Computed values

substitutional nitrogen (N_O) with additional fluorine near the a-HfO$_{2}$/a-In$_{2}$O$_{3}$ heterointerface, 0.6 Å into the amorphous In2O3 from interface 1 / HSE06 (remark: one site in one model; includes a wider rearrangement of the stack; an unsure charge correction; the defect moves or rebonds away from this site; its depth differs with its charge; not checked against measurements) / reaction energy for defect passivation using F$_{2}$ molecules as source or sink of atoms, Fermi level at the middle of the amorphous In$_{2}$O$_{3}$ band gap (exothermic negative): -2.32 eV / ΔE of the reaction defect + HF → passivated defect + 1/2 H$_{2}$ at E$_{F}$ = midgap of amorphous In$_{2}$O$_{3}$ (ΔE < 0 exothermic): 0.59 eV
free-standing La$_{2}$O$_{3}$ (01-11) thin film of 6 cation layers (hexagonal, P-3m1), indexed on a 3.9 × 3.9 × 6.1 Å cell, 2×1 cell, with 1 × (O replaced by 2 Cl) on each face per 55 Å² cell / one-shot HSE06 on r2SCAN+rVV10 orbitals and geometries (remark: not checked against measurements) / E$_{surf}$ (mean of both faces, relative to the crystal and free HCl and H2O at 0 K): -0.26 J/m² / energy relative to the bulk hexagonal (P-3m1) phase and free HCl and H2O at 0 K: -73.9 meV per cation / reaction energy relative to the bare film per O replaced by 2 Cl, consuming HCl and releasing H$_{2}$O (negative if favorable): -3.188 eV / Δ(E$_{vac}$ − E$_{VBM}$) relative to the bare film (bulk VBM, mean of the two faces): 2.15 eV
MgAl2O4 spinel [Fd-3m], W on Al's site / HSE06 / emission bandwidth at 300 K for hole capture by a center of charge 0: 0.76 eV
product adduct Al(N(CH$_{3}$)$_{2}$)2(NH$_{2}$NH)···HN(CH$_{3}$)$_{2}$ of the gas-phase protolysis of Al(N(CH$_{3}$)$_{2}$)3 by N$_{2}$H$_{4}$, singlet / ωB97X-D3(BJ) / entropy relative to the separated reactants at 298 K and 1 bar: -163.5 J/(mol K) / Hirshfeld charge of the first reactant fragment: 0.08 e
gas-phase protolysis MoHCp(CO)3 + N2H4 → Mo(NH2NH)Cp(CO)3 + H2 / transition-state theory with Eckart tunneling on ωB97M-V//ωB97X-D3(BJ) (remark: this method missed its lab check on rates; part of the path wasn't followed, so the barrier may be higher) / common logarithm of the limiting high-pressure reaction probability per collision at 100 °C: -39.2 / common logarithm of the limiting high-pressure reaction probability per collision at 200 °C: -32.0 / common logarithm of the limiting high-pressure reaction probability per collision at 300 °C: -27.2 / common logarithm of the limiting high-pressure reaction probability per collision at 400 °C: -23.8
dissociation step [Y(C$_{3}$H$_{2}$O$_{4}$)(H$_{2}$O)$_{5}$]⁺ = [Y(C$_{3}$H$_{2}$O$_{4}$)(OH)(H$_{2}$O)$_{4}$] + H⁺ (aqueous), ligand, in any protonation state: malonate / r2SCAN-D4/SMD//B3LYP-D4 with no outer waters and a literature proton hydration energy (remark: the same calculation in ωB97M-V/SMD missed its lab check; the method's mean absolute error on like measurements is 4.0 log units) / negative base-10 logarithm of the acid dissociation constant at 25 °C: 9.6
α-Al2O3 [R-3c], Rh on Al's site, charge +2, spin 1, about C1 symmetry, nucleus: Al with 6 O at 1.81 to 2.03 Å, 2.88 Å from the atom with the most spin / DD-PBE0 on HSE06 geometries / ²⁷Al quadrupolar coupling constant: -3.29 MHz / Voronoi spin population of the atom: 0.003 electrons
m-hafnia, calcium incorporated on the hafnium sublattice, charge -1, spin 1/2, about C1 symmetry, nucleus: O with 2 Hf at 1.96 to 2.04 Å and 1 Ca at 2.20 Å, 2.93 Å from the atom with the most spin / HSE06 (remark: this charge is never the stable one) / ¹⁷O A-tensor eigenvalue of smallest magnitude: -0.63 MHz / ¹⁷O A-tensor eigenvalue of intermediate magnitude: -0.70 MHz / largest-magnitude principal value of the ¹⁷O hyperfine tensor: -9.64 MHz / core correction A$_{1c}$ to the ¹⁷O Fermi-contact hyperfine coupling: 2.29 MHz
In-Zn-O in the amorphous phase (In:Zn at. ratio 2:1), In atom (bonded to 5 O; 2.81 Å from the defect) at interstitial H (charge -1; as H on metal; nearest metals Zn at 1.6 Å, Zn at 2.2 Å, Zn at 2.7 Å, In at 2.8 Å and Zn at 3.0 Å) / LAK on r2SCAN geometries (remark: such values missed their lab check, which had only other elements; a learned potential made the glass; usually not the lowest form at this charge; includes a lasting rearrangement of the glass) / quadrupole coupling constant C_Q of ¹¹⁵In: 348 MHz
HfF4(100), ligand transfer F* + AlCl(CH3)2 → CH3* + AlFCl(CH3), which hands CH3 to a top Hf atom (originally bonded to 6 F; already with 2 CH3 in place of as many F), 1.52 nm² cell / rev-vdW-DF2//r2SCAN+rVV10 (remark: not checked against measurements; other bonds change too) / ΔE$_{rxn}$ (separated reactants → adsorbed products, before desorption): -0.31 eV
the reaction Mo((CH3)3CN)2Cl2* → Mo(CH3C(CH2)(CH3)N)((CH3)3CN)Cl2* + H* on Mo(110) precovered with 5.7 CH3 per nm², 1.75 nm² cell / rev-vdW-DF2 / d(C–H) at the transition state for the bond being cleaved: 1.64 Å / modulus of the imaginary harmonic frequency of the transition structure on a rigid slab: 927 1/cm / net adsorbate charge at the transition state from Bader analysis: -2.15 e / zero-point energy correction to the forward activation energy: -0.18 eV
trigonal tellurium, molybdenum interstitial defect / HSE06 (remark: an unsure finite-size correction; a lower state may be missing; spin-orbit coupling matters here, and is left out; less sure for a partly filled d or f shell; a charge may not be stable; this method missed its lab check) / charge-state transition level (2+/1+) under the CBM: 0.36 eV / charge-state transition level (1+/0) under the CBM: 0.24 eV
intragranular diffusion of S in bulk Ru / r2SCAN (remark: this method missed its lab check) / ΔE$_{sub}$ of S relative to the most stable S state there: 0.00 eV / relative stability of the S_Ru–V_Ru pair (energy above the most stable S state there): 1.75 eV / excess energy of interstitial or interstitialcy S over the most favorable S state there: 2.09 eV
orthorhombic antimony triselenide [No. 62], sodium interstitial defect / r2SCAN+rVV10 / closest sodium–selenium distance, charge state +1: 2.88 Å
dissociation of adsorbed CCHCH$_{2}$CHCCH$_{2}$CH$_{2}$CO into adsorbed CCHCH$_{2}$CHCCHCH$_{2}$CO and H on Pt(111) / harmonic transition-state theory on optB88-vdW//rev-vdW-DF2 (remark: the same calculation in rev-vdW-DF2 missed its lab check on barriers) / decadic logarithm of the forward rate coefficient in s⁻¹ at 200 °C: 2.6 / decadic logarithm of the forward rate coefficient in s⁻¹ at 300 °C: 4.4 / decadic logarithm of the forward rate coefficient in s⁻¹ at 400 °C: 5.8 / log10 k$_{b}$ (s⁻¹ per site, unit coverages) at 300 °C: 4.2
(101) face of alpha-cristobalite SiO$_{2}$ carrying 4.9 hydroxyls per square nanometre as single silanols, N atom (in C4H13N2OV; bonded to 2 C and V; one of 2 alike) of the adsorbed product of the step O-V(NMe2)3* + H2O → O-V(NMe2)2(OH)* + HNMe2 (earlier: V(NMe2)4 binds at O-H and loses NMe2 as HNMe2), coverage 0.61 per nm² / r2SCAN ΔSCF on r2SCAN+rVV10 geometries (remark: its lab check passed, but had no case like this; the product may have lower forms) / E$_{B}$(N 1s) (adsorbate-free surface E$_{vac}$ = 0, calibrated to one experimental line): 404.08 eV
O-covered Ni$_{2}$Al$_{3}$(10-11) surface with Al termination (atomic O adlayer), 1.21 nm² cell / rev-vdW-DF2 (remark: not checked against measurements; the surface itself rearranges) / adsorbate formation energy averaged over the layer, 6.6 nm⁻², with the chemical potential set by O$_{2}$(g): -4.53 eV / adsorbate formation energy averaged over the layer, 12.4 nm⁻², with the chemical potential set by O$_{2}$(g): -4.44 eV
GaAl3P4 [P-43m], Sn on P's site, an ordered alloy / r2SCAN with HSE06 band edges (remark: this method missed its lab check) / lowest thermodynamically stable charge state: -1 e
amorphous multicomponent oxide with In, Ga and Zn cations in a mole ratio of 1:3:6, Ga atom (bonded to 4 O; 3.74 Å from the defect) at an O vacancy (charge +2; the missing O was bonded to 2 Ga and 1 Zn; nearest metals Ga at 2.0 Å, Zn at 2.5 Å, Zn at 3.1 Å, Ga at 3.2 Å and Zn at 3.4 Å) / LAK on r2SCAN geometries (remark: such values missed their lab check; a learned potential made the glass; includes a lasting rearrangement of the glass) / nuclear quadrupole coupling constant C_Q of ⁷¹Ga: -13.4 MHz
cubic diamond (carbon), magnesium substitutional next to an oxygen substitutional, charge +2, spin 1, about C3v symmetry, nucleus: O with 3 C at 1.58 Å and 1 Mg at 1.77 Å, part of the defect, 3.03 Å from the atom with the most spin / DD-PBE0 on HSE06 geometries / ¹⁷O isotropic hyperfine coupling constant: 9.56 MHz / axial component of the ¹⁷O hyperfine tensor, (A∥ − A$_{iso}$)/2: 0.12 MHz / ¹⁷O quadrupolar coupling constant C$_{Q}$: 11.8 MHz / Voronoi spin population of the atom: 0.002 electrons
Ga-Zn-O in the amorphous phase (Ga:Zn at. ratio 2:1), O atom (bonded to 4 Ga; to 3 Ga without the defect; 3.19 Å from the defect) at an O vacancy (charge 0; the missing O was bonded to 3 Ga; nearest metals Ga at 1.6 Å, Ga at 1.7 Å, Zn at 3.4 Å, Zn at 3.4 Å and Ga at 3.5 Å) / r2SCAN (remark: such values missed their lab check; a learned potential made the glass; includes a lasting rearrangement of the glass) / ¹⁷O quadrupole coupling C_Q (eQV_zz/h): -1.79 MHz / electric-field-gradient (EFG) asymmetry η: 0.86
the aqueous cleavage of the Si-Si bond of Si(OH)3-Si(OH)3 (a cluster model of silicon) by F⁻, 3 further explicit waters, etchant at 1 mol/L, associative path / ωB97M-V/SMD//B3LYP-D4 (remark: this method missed its lab check) / gas-phase ΔE$_{el}$ part of the activation Gibbs energy at 25 °C: -129.4 kJ/mol / continuum solvation term of the activation Gibbs energy ΔG‡ at 25 °C: 102.8 kJ/mol / ZPE correction to the activation free energy at 25 °C: 21.6 kJ/mol / thermal enthalpy contribution to the Gibbs free energy of activation at 25 °C: -8.6 kJ/mol / entropic barrier −TΔS‡ at 25 °C: 75.5 kJ/mol
AlN(0001) slab with three F adatoms per four first-layer Al atoms, C atom (in CH3; bonded to 3 H, and to Al of the surface) of reacted GaMe3 (split into C2H6Ga (on Al and F) and CH3 (on Al)), coverage 1.00 per nm² / r2SCAN ΔSCF on r2SCAN+rVV10 geometries (remark: its lab check passed, but had no case like this; the slab has an unscreened polarization field; the slab's own field lowers the top's lines by roughly 0.55 eV against the substrate's; other products may be lower) / E$_{B}$(C 1s) (adsorbate-free surface E$_{vac}$ = 0, calibrated to one experimental line): 288.50 eV
Co(0001) (clean surface), N atom (bonded to 3 H, and to Co of the surface) of intact adsorbed NH3, coverage 1.19 per nm² / r2SCAN ΔSCF on r2SCAN+rVV10 geometries (remark: not checked against measurements) / N 1s BE shift from N with 3 bonded H neighbors in NH$_{3}$ vapor (WF of the adsorbate-free surface added): -0.57 eV / nitrogen 1s chemical shift (initial-state part, relative to nitrogen bonded to 3 H in NH$_{3}$ vapour, after adding the work function of the surface without adsorbates): 2.83 eV / final-state (FS) term of the N 1s CLS (ref. N bound to 3 H in NH$_{3}$ gas, adsorbate-free surface WF added): -3.40 eV
O interstitial near the amorphous HfO$_{2}$/monolayer WS$_{2}$ interface, 0.1 Å into the monolayer WS2 from interface 1, bonded to 1 S at charge 0, bonded to 1 H + 1 Hf at charge -2, Fermi level at the VBM of monolayer WS2, against O2 molecules / r2SCAN+rVV10 (remark: one site in one model; not checked against measurements) / formation energy of the defect with charge q = 0: -0.81 eV
clean TiN(100) slab, N atom (in C6H18N3Sn; bonded to 2 C and Sn, and to Ti of the surface; one of 3 alike) of the adsorbed product of the step Sn(NMe2)4 → Sn(NMe2)3* + NMe2*, coverage 0.86 per nm² / RPBE ΔSCF on r2SCAN+rVV10 geometries (remark: its lab check passed, but had no case like this; the product may have lower forms; the hole is probably overscreened in this small cell) / N 1s core-level binding energy (CLBE, Fermi-level reference, aligned to one measured peak): 399.10 eV / N 1s binding energy shift relative to the substrate peak: 1.88 eV
clean anatase TiO$_{2}$(101), C atom (bonded to 3 H and O) of intact adsorbed SiMe3(OMe), coverage 0.86 per nm² / PBEsol ΔSCF on r2SCAN+rVV10 geometries (remark: not checked against measurements) / core-level C 1s binding-energy shift relative to C bonded to 3 H and O in gaseous SiMe3(OMe): -0.23 eV
interstitial H near the Si$_{3}$N$_{4}$/Si(001) interface, 1.5 Å into the amorphous Si3N4 from interface 2, bonded to 1 N at charge +1, bonded to 1 Si at charge -1, Fermi level at the VBM of Si, against H2 molecules / r2SCAN (remark: one site in one model; its depth differs with its charge; not checked against measurements) / formation energy of the defect with charge q = -1: 1.22 eV
tetragonal HfSiO$_{4}$ (hafnium orthosilicate) [No. 141], nitrogen incorporated on the oxygen sublattice next to titanium incorporated on the hafnium sublattice, charge 0, spin 1/2, about Cs symmetry, nucleus: O with 1 Si at 1.62 Å and 2 Hf at 2.11 to 2.26 Å, 2.84 Å from the atom with the most spin, mean of 2 alike / HSE06 / ¹⁷O A-tensor eigenvalue of smallest magnitude: 0.52 MHz / ¹⁷O A-tensor eigenvalue of intermediate magnitude: 0.64 MHz / largest-magnitude principal value of the ¹⁷O hyperfine tensor: -6.64 MHz / core correction A$_{1c}$ to the ¹⁷O Fermi-contact hyperfine coupling: 1.71 MHz
neodymium-doped ZrO$_{2}$, monoclinic P21/c polymorph, 6.25% cation-site substitution, 1.56% of O sites vacant as compensation, clamped to the polar phase's (001) plane at -2% biaxial strain, in its own lowest orientation, one quasi-random Zr30Nd2O63 cell / r2SCAN (remark: not checked against measurements) / mean static relative permittivity at constant strain: 19.7 / static κ normal to the film at fixed strain, long axis out-of-plane, 2-fold axis in-plane: 16.9 / average ion-clamped dielectric constant ε$_{∞}$: 4.85 / ε$_{min}$^S (static, smallest principal value): 16.7 / ε$_{2}$^S (static, ε$_{1}$^S ≤ ε$_{2}$^S ≤ ε$_{3}$^S, principal values): 20.7 / highest principal static relative permittivity at constant strain: 21.7
(0001) face of β-Si$_{3}$N$_{4}$ bearing 6.0 NH$_{2}$ and 6.0 NH per 100 Å², reaction N-Zr(NEtMe)3* + N2H4 → N-Zr(NEtMe)2(NHNH2)* + HNEtMe (co-reactant's ligand exchange; following N-H* + Zr(NEtMe)4 → N-Zr(NEtMe)3* + HNEtMe; the grafted Zr is bonded to one NH and one NH2 of the surface), 1.50 nm² cell / HSE06-D3(BJ)//r2SCAN+rVV10 / calculated initial band gap E$_{g}$ of the thin slab with its surface states: 3.86 eV / vacuum-referenced highest occupied level of the unreacted slab: -4.83 eV / E$_{LUMO}$ − E$_{vac}$ of the slab before reaction: -0.97 eV / calculated E$_{gap}$ (thin slab, incl. surface states, TS): 3.87 eV / calculated E$_{gap}$ (thin slab, incl. surface states, after reaction, any gas product removed): 3.88 eV / slab HOMO energy vs. vacuum after reaction (any gas-phase product removed): -4.93 eV
O-vacancy defect with NH added, near the a-SiO$_{2}$/a-InGaZnO$_{4}$ heterointerface, 1.6 Å into the amorphous SiO2 from interface 1 / HSE06 (remark: one site in one model; shallow levels aren't counted; the passivant doesn't stay bonded at the defect) / energetically favored charge state with the Fermi level at the top of the valence band of amorphous InGaZnO$_{4}$: 2 e / stable charge state at the CBM of amorphous InGaZnO$_{4}$: 0.00 e